Relaxed structures from a DFT study of interstitial Ge at the perfect 60° dislocation in Si (Fd-3m)

They can include metastable forms and reference structures, such as a clean host or a free molecule. Learned potentials proposed many of the starting structures, and made any amorphous part.

The defect in the dipole's cell (GeSi576, charge +2), relaxed in r2SCAN:
577
Lattice="18.2425 -18.9558 -1.0481 21.6862 18.9558 0.6063 0 0 15.3992" pbc="T T T"
Si 23.84 -0.425 -0.157
Si 17.633 -2.759 -0.063
Si 25.986 0.411 -0.116
Si 19.818 -16.196 0.005
Si 22.104 -15.401 0.019
Si 15.479 -3.595 0.001
Si 22.11 -3.568 -0.026
Si 24.326 -2.764 0.006
Si 15.469 -15.431 0.054
Si 15.631 -13.08 0.128
Si 22.271 -13.034 0.071
Si 17.838 -12.251 0.083
Si 24.546 -12.275 0.114
Si 17.889 -9.89 0.103
Si 24.593 -9.883 0.114
Si 20.101 -9.088 0.081
Si 13.501 -6.832 0.139
Si 20.05 -6.724 0.052
Si 26.849 -6.675 0.145
Si 15.645 -5.948 0.081
Si 22.264 -5.934 0.055
Si 11.302 -3.174 0.137
Si 13.539 -9.151 0.167
Si 26.851 -9.093 0.179
Si 29.121 -5.839 0.246
Si 29.133 -3.421 0.22
Si 11.338 -9.884 0.334
Si 10.896 -0.926 0.327
Si 31.555 -2.654 0.376
Si 9.131 -6.143 0.471
Si 38.798 -0.419 0.509
Si 32.27 -0.343 0.508
Si 34.531 0.393 0.547
Si 6.916 -6.79 0.593
Si 9.149 -3.858 0.588
Si 34.935 2.736 0.717
Si 5 -2.739 0.753
Si 30.795 3.832 0.894
Si 33.02 6.766 0.87
Si 5.439 -0.404 0.966
Si 7.713 0.315 1.036
Si 1.146 0.417 0.968
Si 30.804 6.119 0.99
Si 8.4 2.623 1.133
Si 28.598 9.859 1.119
Si 28.649 3.137 1.321
Si 10.842 3.289 1.342
Si 10.841 5.741 1.299
Si 26.451 6.778 1.267
Si 13.089 9.051 1.323
Si 26.404 9.107 1.27
Si 24.304 13.078 1.338
Si 24.464 3.561 1.423
Si 17.674 5.913 1.429
Si 24.298 5.92 1.359
Si 13.094 6.628 1.362
Si 19.885 6.712 1.421
Si 19.835 9.077 1.394
Si 15.343 9.857 1.376
Si 22.045 9.886 1.36
Si 22.098 12.247 1.388
Si 15.393 12.252 1.378
Si 17.665 13.021 1.412
Si 24.466 15.428 1.418
Si 29.082 0.898 1.529
Si 15.622 2.725 1.494
Si 22.308 2.739 1.528
Si 17.831 3.546 1.51
Si 17.837 15.39 1.465
Si 20.12 16.195 1.47
Si 13.978 -0.452 1.671
Si 20.536 -0.417 1.729
Si 16.119 0.39 1.662
Si 22.714 0.396 1.743
Si 18.751 -15.398 1.941
Si 18.757 -3.568 1.88
Si 14.38 -2.802 1.919
Si 20.945 -2.765 1.875
Si 27.165 -0.326 1.857
Si 16.514 -16.234 1.963
Si 18.926 -13.037 2
Si 21.166 -12.239 1.996
Si 21.219 -9.871 2.007
Si 16.798 -9.095 2.033
Si 23.458 -9.086 2.028
Si 16.74 -6.741 2.009
Si 23.422 -6.706 1.994
Si 18.926 -5.928 1.968
Si 25.659 -5.899 2.041
Si 12.365 -3.904 2.044
Si 25.548 -3.516 1.968
Si 27.795 -2.641 2.034
Si 14.579 -12.256 2.061
Si 14.614 -9.92 2.091
Si 27.976 -9.934 2.124
Si 12.439 -6.186 2.115
Si 30.249 -6.671 2.18
Si 10.237 -9.16 2.294
Si 32.528 -5.898 2.259
Si 32.657 -3.511 2.302
Si 10.232 -6.861 2.36
Si 35 -2.768 2.356
Si 31.27 0.7 2.375
Si 5.87 -5.962 2.538
Si 8.134 -2.946 2.545
Si 35.53 -0.438 2.459
Si 37.787 0.381 2.46
Si 5.948 -3.636 2.647
Si 33.975 3.626 2.668
Si 10.851 -0.892 2.772
Si 31.778 2.952 2.766
Si 34.061 5.953 2.77
Si 2.193 -0.388 2.895
Si 4.48 0.41 2.933
Si 8.573 -0.664 2.957
Si 4.953 2.747 2.994
Si 29.71 6.831 2.958
Si 29.697 9.132 3.023
Si 7.299 3.466 3.06
Si 7.419 5.855 3.096
Si 27.535 6.066 3.209
Si 9.709 6.591 3.204
Si 11.973 9.868 3.245
Si 25.314 9.925 3.189
Si 25.351 12.256 3.241
Si 12.148 2.625 3.322
Si 27.626 3.75 3.319
Si 14.284 5.874 3.308
Si 21.005 5.917 3.347
Si 16.517 6.69 3.34
Si 23.191 6.728 3.28
Si 16.481 9.07 3.308
Si 23.137 9.085 3.271
Si 18.717 9.862 3.318
Si 18.774 12.232 3.333
Si 21.011 13.042 3.318
Si 25.55 2.79 3.382
Si 14.395 3.492 3.383
Si 21.176 3.557 3.432
Si 21.194 15.401 3.386
Si 23.437 16.232 3.365
Si 12.695 0.309 3.502
Si 18.99 2.748 3.455
Si 17.22 -0.421 3.63
Si 19.385 0.4 3.624
Si 23.892 -0.399 3.708
Si 26.047 0.478 3.725
Si 15.488 -3.598 3.847
Si 22.109 -3.557 3.824
Si 17.639 -2.764 3.794
Si 19.82 -16.193 3.858
Si 15.469 -15.43 3.9
Si 22.102 -15.393 3.869
Si 22.271 -13.027 3.921
Si 17.84 -12.251 3.933
Si 20.103 -9.085 3.93
Si 20.052 -6.719 3.899
Si 15.645 -5.952 3.937
Si 22.267 -5.925 3.904
Si 11.226 -2.99 3.85
Si 24.325 -2.744 3.856
Si 15.631 -13.075 3.97
Si 24.545 -12.267 3.962
Si 17.89 -9.889 3.953
Si 24.594 -9.875 3.962
Si 13.546 -9.178 4.047
Si 26.852 -9.082 4.027
Si 13.515 -6.868 4.045
Si 26.845 -6.658 3.988
Si 29.092 -3.327 4.011
Si 29.1 -5.779 4.055
Si 11.339 -9.899 4.19
Si 31.524 -2.654 4.208
Si 9.142 -6.09 4.31
Si 32.134 -0.331 4.277
Si 6.927 -6.75 4.437
Si 9.143 -3.793 4.414
Si 38.819 -0.428 4.374
Si 34.45 0.401 4.354
Si 5.024 -2.741 4.617
Si 34.932 2.734 4.564
Si 33.015 6.75 4.726
Si 1.141 0.42 4.819
Si 30.805 3.798 4.753
Si 30.799 6.092 4.848
Si 5.539 -0.417 4.855
Si 7.882 0.294 4.973
Si 8.434 2.629 4.994
Si 28.6 9.899 4.968
Si 26.413 6.879 5.094
Si 26.389 9.186 5.106
Si 10.858 3.296 5.202
Si 10.848 5.744 5.156
Si 24.284 5.96 5.208
Si 13.101 6.623 5.22
Si 13.096 9.042 5.185
Si 19.833 9.078 5.241
Si 15.348 9.851 5.231
Si 22.04 9.898 5.195
Si 15.401 12.242 5.236
Si 22.097 12.256 5.231
Si 24.31 13.076 5.185
Si 15.608 2.725 5.34
Si 28.711 2.997 5.26
Si 24.438 3.604 5.28
Si 17.668 5.91 5.277
Si 19.88 6.71 5.266
Si 17.672 13.013 5.266
Si 17.847 15.378 5.322
Si 24.481 15.429 5.273
Si 20.126 16.188 5.324
Si 22.293 2.757 5.374
Si 17.823 3.542 5.357
Si 13.847 -0.498 5.497
Si 16.015 0.378 5.5
Si 20.534 -0.412 5.565
Si 22.692 0.413 5.567
Si 18.761 -3.568 5.735
Si 20.947 -2.759 5.726
Si 27.242 -0.321 5.666
Si 16.51 -16.231 5.813
Si 18.75 -15.4 5.793
Si 21.165 -12.239 5.849
Si 23.42 -6.704 5.845
Si 18.935 -5.928 5.819
Si 12.294 -3.733 5.808
Si 25.544 -3.508 5.815
Si 14.383 -2.805 5.759
Si 18.925 -13.038 5.852
Si 14.591 -12.273 5.916
Si 21.219 -9.87 5.859
Si 16.803 -9.093 5.884
Si 23.458 -9.084 5.879
Si 16.749 -6.738 5.86
Si 12.392 -6.057 5.932
Si 25.656 -5.892 5.89
Si 27.791 -2.639 5.88
Si 14.63 -9.946 5.951
Si 27.977 -9.92 5.971
Si 30.233 -6.62 6.008
Si 10.242 -9.137 6.135
Si 32.524 -5.882 6.101
Si 32.649 -3.494 6.14
Si 10.225 -6.837 6.201
Si 34.994 -2.762 6.197
Si 31.368 0.654 6.24
Si 35.489 -0.427 6.274
Si 37.766 0.384 6.295
Si 29.083 0.909 6.346
Si 5.887 -5.948 6.397
Si 8.196 -2.942 6.42
Si 5.993 -3.62 6.512
Si 33.994 3.626 6.524
Si 31.806 2.94 6.622
Si 34.07 5.952 6.623
Si 2.176 -0.39 6.732
Si 4.443 0.42 6.745
Si 4.952 2.752 6.837
Si 29.704 6.861 6.794
Si 8.776 -0.717 6.914
Si 7.299 3.482 6.901
Si 7.419 5.868 6.941
Si 29.701 9.158 6.863
Si 27.494 6.192 7.013
Si 25.313 9.95 7.05
Si 27.569 3.91 7.066
Si 9.709 6.603 7.052
Si 23.168 6.783 7.112
Si 23.127 9.126 7.113
Si 11.966 9.9 7.083
Si 25.361 12.278 7.098
Si 12.154 2.595 7.182
Si 25.549 2.818 7.2
Si 14.396 3.48 7.24
Si 14.286 5.862 7.163
Si 21.001 5.926 7.197
Si 16.518 6.684 7.194
Si 16.483 9.064 7.162
Si 18.72 9.857 7.17
Si 18.776 12.226 7.188
Si 21.013 13.031 7.173
Si 21.192 15.392 7.24
Si 23.429 16.227 7.211
Si 18.984 2.751 7.302
Si 21.165 3.562 7.282
Si 12.76 0.284 7.426
Si 17.221 -0.414 7.452
Si 23.815 -0.397 7.526
Si 19.397 0.406 7.463
Si 25.942 0.463 7.453
Si 17.635 -2.756 7.641
Si 19.822 -16.197 7.71
Si 22.107 -15.4 7.722
Si 15.481 -3.592 7.704
Si 22.111 -3.554 7.675
Si 24.322 -2.732 7.702
Si 15.474 -15.433 7.758
Si 15.632 -13.081 7.83
Si 22.274 -13.031 7.772
Si 24.548 -12.268 7.814
Si 17.839 -12.249 7.785
Si 17.891 -9.888 7.805
Si 24.596 -9.873 7.814
Si 20.103 -9.083 7.782
Si 13.503 -6.828 7.84
Si 20.053 -6.718 7.752
Si 26.848 -6.647 7.837
Si 15.647 -5.945 7.782
Si 22.266 -5.921 7.756
Si 11.305 -3.168 7.838
Si 13.542 -9.147 7.867
Si 26.853 -9.075 7.876
Si 29.099 -5.756 7.907
Si 29.096 -3.295 7.869
Si 11.341 -9.877 8.034
Si 10.898 -0.921 8.029
Si 31.542 -2.638 8.058
Si 9.135 -6.132 8.173
Si 38.802 -0.422 8.223
Si 32.224 -0.331 8.158
Si 34.5 0.393 8.222
Si 6.919 -6.773 8.296
Si 9.151 -3.849 8.29
Si 34.942 2.728 8.419
Si 5.001 -2.74 8.454
Si 30.783 3.851 8.568
Si 33.021 6.774 8.566
Si 5.441 -0.405 8.668
Si 7.714 0.315 8.737
Si 1.149 0.414 8.675
Si 30.804 6.135 8.682
Si 29.03 0.943 8.785
Si 8.402 2.623 8.833
Si 28.599 9.88 8.824
Si 28.616 3.195 8.982
Si 10.844 3.29 9.043
Si 24.397 3.695 9.049
Si 10.842 5.742 8.999
Si 24.257 6.022 9.028
Si 26.405 6.886 8.957
Si 13.091 9.053 9.022
Si 26.384 9.189 8.967
Si 24.306 13.076 9.042
Si 17.675 5.914 9.131
Si 13.096 6.629 9.063
Si 19.885 6.714 9.122
Si 19.836 9.079 9.096
Si 15.346 9.857 9.078
Si 22.044 9.891 9.061
Si 22.098 12.249 9.09
Si 15.395 12.252 9.082
Si 17.668 13.019 9.115
Si 24.468 15.426 9.12
Si 15.624 2.725 9.197
Si 22.294 2.762 9.218
Si 17.832 3.548 9.213
Si 17.838 15.388 9.17
Si 20.123 16.19 9.175
Si 13.981 -0.451 9.376
Si 20.554 -0.398 9.433
Si 27.161 -0.267 9.384
Si 16.122 0.391 9.369
Si 22.737 0.422 9.453
Si 18.749 -15.398 9.643
Si 18.768 -3.559 9.584
Si 14.382 -2.8 9.621
Si 20.958 -2.748 9.58
Si 16.511 -16.235 9.668
Si 18.927 -13.036 9.701
Si 21.167 -12.235 9.696
Si 21.223 -9.866 9.707
Si 16.795 -9.095 9.733
Si 23.461 -9.076 9.727
Si 16.743 -6.74 9.71
Si 23.428 -6.694 9.693
Si 18.93 -5.922 9.669
Si 25.663 -5.878 9.739
Si 12.368 -3.901 9.745
Si 25.555 -3.489 9.661
Si 27.782 -2.579 9.729
Si 14.567 -12.263 9.76
Si 14.61 -9.925 9.791
Si 27.977 -9.926 9.817
Si 30.235 -6.633 9.848
Si 12.442 -6.181 9.816
Si 10.243 -9.149 9.994
Si 32.521 -5.882 9.953
Si 32.639 -3.493 9.995
Si 31.131 0.699 9.958
Si 10.237 -6.853 10.062
Si 34.986 -2.761 10.051
Si 5.87 -5.959 10.245
Si 8.134 -2.944 10.247
Si 35.487 -0.428 10.152
Si 37.759 0.382 10.159
Si 5.948 -3.634 10.351
Si 31.741 2.919 10.427
Si 33.944 3.609 10.353
Si 10.851 -0.891 10.474
Si 34.046 5.938 10.463
Si 2.196 -0.392 10.601
Si 4.482 0.409 10.635
Si 8.574 -0.662 10.658
Si 4.955 2.746 10.695
Si 29.717 6.85 10.651
Si 29.706 9.148 10.724
Si 7.301 3.467 10.76
Si 7.421 5.857 10.795
Si 27.584 3.892 10.948
Si 27.515 6.175 10.862
Si 9.71 6.596 10.9
Si 11.967 9.893 10.927
Si 25.31 9.938 10.914
Si 12.15 2.626 11.023
Si 25.483 2.981 10.96
Si 14.286 5.874 11.008
Si 16.52 6.69 11.044
Si 23.183 6.746 10.994
Si 16.483 9.07 11.011
Si 23.132 9.098 10.982
Si 18.72 9.861 11.022
Si 18.775 12.23 11.037
Si 25.349 12.265 10.955
Si 21.015 13.035 11.026
Si 14.398 3.493 11.085
Si 21.177 3.564 11.136
Si 21.003 5.923 11.053
Si 21.196 15.395 11.091
Si 23.439 16.227 11.07
Si 12.695 0.309 11.203
Si 26.026 0.742 11.195
Si 18.994 2.75 11.159
Si 17.231 -0.421 11.335
Si 19.399 0.404 11.331
Si 23.97 -0.347 11.414
Si 15.489 -3.602 11.548
Si 22.143 -3.527 11.528
Si 17.64 -2.765 11.496
Si 19.818 -16.194 11.558
Si 15.45 -15.431 11.596
Si 22.101 -15.393 11.568
Si 22.271 -13.028 11.619
Si 17.837 -12.248 11.631
Si 20.107 -9.077 11.629
Si 20.064 -6.707 11.598
Si 15.64 -5.959 11.637
Si 22.281 -5.905 11.604
Si 11.225 -2.991 11.551
Si 24.373 -2.709 11.566
Si 15.625 -13.076 11.667
Si 24.545 -12.268 11.659
Si 17.893 -9.885 11.652
Si 24.594 -9.877 11.659
Si 13.531 -9.195 11.746
Si 26.851 -9.084 11.722
Si 13.509 -6.881 11.744
Si 26.845 -6.662 11.682
Si 29.099 -5.783 11.745
Si 29.095 -3.336 11.693
Si 11.322 -9.928 11.887
Si 31.501 -2.645 11.904
Si 32.017 -0.3 11.92
Ge 28.381 0.614 11.939
Si 9.141 -6.091 12.012
Si 34.378 0.41 12.039
Si 6.927 -6.755 12.141
Si 9.142 -3.794 12.116
Si 38.804 -0.425 12.069
Si 5.024 -2.741 12.32
Si 34.905 2.733 12.255
Si 30.73 3.705 12.416
Si 32.981 6.712 12.419
Si 1.132 0.421 12.515
Si 30.764 6.022 12.535
Si 5.541 -0.417 12.557
Si 7.883 0.295 12.674
Si 8.435 2.63 12.694
Si 28.602 9.893 12.672
Si 28.601 2.898 12.795
Si 26.426 6.859 12.815
Si 26.395 9.171 12.824
Si 10.858 3.298 12.901
Si 10.848 5.747 12.853
Si 24.29 5.957 12.916
Si 13.099 6.632 12.913
Si 13.091 9.054 12.872
Si 19.835 9.076 12.947
Si 15.345 9.858 12.928
Si 22.046 9.886 12.916
Si 22.1 12.247 12.943
Si 15.394 12.251 12.931
Si 24.311 13.072 12.901
Si 15.612 2.724 13.042
Si 24.447 3.604 12.975
Si 17.671 5.909 12.981
Si 19.884 6.709 12.975
Si 17.667 13.018 12.964
Si 17.837 15.384 13.017
Si 24.482 15.426 12.981
Si 20.119 16.189 13.022
Si 22.303 2.761 13.077
Si 17.828 3.54 13.062
Si 13.847 -0.501 13.196
Si 16.016 0.377 13.199
Si 20.57 -0.408 13.267
Si 22.739 0.422 13.277
Si 18.769 -3.566 13.433
Si 20.957 -2.756 13.426
Si 16.498 -16.231 13.506
Si 18.742 -15.401 13.488
Si 18.921 -13.04 13.549
Si 21.161 -12.244 13.546
Si 23.415 -6.719 13.543
Si 18.937 -5.927 13.518
Si 12.291 -3.741 13.506
Si 25.551 -3.554 13.526
Si 14.38 -2.809 13.457
Si 14.582 -12.278 13.613
Si 14.626 -9.951 13.649
Si 21.215 -9.876 13.556
Si 16.8 -9.096 13.582
Si 23.454 -9.096 13.577
Si 16.75 -6.739 13.558
Si 12.387 -6.067 13.631
Si 25.652 -5.928 13.594
Si 27.976 -9.923 13.668
Si 30.234 -6.631 13.704
Si 27.857 -2.865 13.655
Si 10.234 -9.157 13.833
Si 32.519 -5.876 13.799
Si 32.642 -3.483 13.834
Si 27.461 -0.604 13.78
Si 10.221 -6.852 13.898
Si 34.986 -2.755 13.893
Si 35.455 -0.416 13.957
Si 37.743 0.387 13.985
Si 31.42 0.648 13.986
Si 5.886 -5.953 14.099
Si 8.194 -2.944 14.12
Si 5.991 -3.624 14.213
Si 33.964 3.618 14.219
Si 31.763 2.943 14.318
Si 34.058 5.944 14.319
Si 2.173 -0.387 14.427
Si 4.441 0.421 14.443
Si 4.951 2.752 14.535
Si 29.704 6.818 14.489
Si 8.774 -0.72 14.615
Si 7.299 3.482 14.599
Si 7.418 5.867 14.64
Si 29.696 9.124 14.56
Si 29.27 0.403 14.666
Si 27.611 3.746 14.746
Si 27.523 6.061 14.7
Si 9.709 6.601 14.749
Si 23.195 6.737 14.847
Si 23.14 9.092 14.832
Si 11.967 9.895 14.778
Si 25.324 9.921 14.77
Si 25.365 12.257 14.808
Si 12.152 2.594 14.881
Si 25.556 2.748 14.895
Si 14.394 3.482 14.937
Si 14.282 5.866 14.859
Si 21.011 5.919 14.904
Si 16.516 6.686 14.893
Si 16.479 9.066 14.859
Si 18.716 9.859 14.87
Si 18.772 12.228 14.885
Si 21.009 13.033 14.874
Si 21.188 15.393 14.937
Si 23.425 16.231 14.91
Si 18.996 2.748 15.007
Si 21.181 3.557 14.991
Si 17.224 -0.417 15.146
Si 12.757 0.282 15.123
Si 19.403 0.4 15.155
